First-principles data

r²SCAN run on CaMg2CrN4 [#31] finished: frequency of the strongest Raman-active phonon = 884 1/cm, area fraction of the most intense Raman line in per cent = 41, Raman efficiency (strongest line) = 720 ×10⁻⁹ per cm per sr, Raman efficiency (total) = 1800 ×10⁻⁹ per cm per sr, mean ε∞ = 5.43
r²SCAN run on Ag2Zn(CO3)2 [#148] finished: high-frequency relative permittivity = 3.62, ionic permittivity = 7.40, optical index n = 1.90, birefringence = 0.247, reflectivity below the band gap = 0.097, optical polarizability = 13.6 Å³ per formula unit
r²SCAN run on Sc4HfN4 [R-3m] finished: rms Fermi velocity = 0.42 ×10⁶ m/s, logarithmic moment ωln of the Eliashberg function = 38 meV, α²F(ω)/ω-weighted RMS phonon energy = 45 meV, EPC constant λ × second moment of the phonon energy ⟨ω²⟩ = 760 meV², energy below which phonons contribute 50% of the EPC constant λ = 39 meV, maximum phonon energy = 73 meV
HSE06 with spin–orbit coupling run on In2GeSe [#122], mobile electrons finished: Seebeck coefficient α for a doping density of 1e+18/cm³ at 900 K = -187 μV/K, Seebeck coefficient α for a doping density of 1e+19/cm³ at 900 K = -105 μV/K
r²SCAN run on BaMoO3(SeO3) [#14], for T = 300 K finished: a-axis lattice thermal conductivity of a single 100 nm grain = 0.70 W/mK, grain-interior phonon thermal conductivity parallel to b at 100 nm grain size = 1.2 W/mK, intragranular κ_lat along the c axis (grain size 100 nm) = 0.99 W/mK
HSE06 with spin–orbit coupling run on P2S7 [#14], mobile electrons finished: Seebeck coefficient α for a doping density of 1e+18/cm³ at 300 K = -607 μV/K, Seebeck coefficient α for a doping density of 1e+19/cm³ at 300 K = -409 μV/K, Seebeck coefficient α for a doping density of 1e+20/cm³ at 300 K = -214 μV/K, Seebeck coefficient α for a doping density of 1e+21/cm³ at 300 K = -47 μV/K
r²SCAN run on DyMoB4 [Pbam], at 300 K finished: 50% thermal conductivity accumulation frequency = 76 1/cm, 90% thermal conductivity accumulation frequency = 135 1/cm
PBEsol with spin–orbit coupling run on Ca4PtGa3 [Pmm2] finished: ΔSC = 0.028 meV, λL = 69 nm, ξ = 2200 nm, phonon-enhanced Sommerfeld coefficient = 17 mJ/(K² mol of formula units), N(EF) for both spins = 0.64 per eV per atom, unscreened plasma frequency = 3.4 eV
r2SCAN with spin–orbit coupling run on CaMgS2 [R-3m], holes finished: peak relaxation-time-normalized power factor at 300 K with S at least 100 μV K⁻¹ in absolute value = 6.4 ×10¹⁰ W/(m K² s)
r2SCAN+U run on FeCrO3 [R-3] (remark: without LO-TO splitting) finished: maximum zone-center phonon frequency (no LO-TO splitting) = 670 1/cm
r2SCAN+U+rVV10 run on Mn(OH)Cl [Pnma] finished: average phonon frequency of the Mn atoms = 166 1/cm, average phonon frequency of the O atoms = 411 1/cm, average phonon frequency of the H atoms = 1623 1/cm, average phonon frequency of the Cl atoms = 162 1/cm
r²SCAN run on Zr6CoGa2 [P-62m] finished: dν/dP of the highest-wavenumber mode = 3.5 cm-1/GPa, mode Grüneisen parameter γ of the highest optical phonon = 1.83, minimum Grüneisen coefficient of vibrational modes with wavenumbers of at least 50 cm-1 = 0.2, bulk modulus B = 112 GPa
r²SCAN run on Cd4Be3Si3O12Te [#218], for T = 600 K finished: lattice thermal conductivity (kL) = 2.5 W/mK, phonon thermal conductivity of the isotopically pure crystal = 2.6 W/mK, lattice contribution to the thermal conductivity with 100 nm grains = 1.8 W/mK, lattice heat diffusivity = 0.96 mm²/s, volumetric heat capacity at constant volume = 2.64 MJ/(m³ K), anharmonic phonon linewidth as a percentage of phonon frequency (weighted by heat capacity) = 3.3
r2SCAN+rVV10 run on In5As3Se3 [#25], for T = 300 K finished: 50% thermal conductivity accumulation frequency = 40 1/cm, 90% thermal conductivity accumulation frequency = 98 1/cm
r²SCAN run on Sc2CrTeO8 [Cmmm] finished: formation energy from the elements = -2.49 eV atom⁻¹
r²SCAN run on rhombohedral lanthanum oxyfluoride, for T = 300 K finished: lattice thermal conductivity κL in the a direction = 8.2 W/mK, κph ∥ b = 8.2 W/mK, κ_lat (c axis) = 5.0 W/mK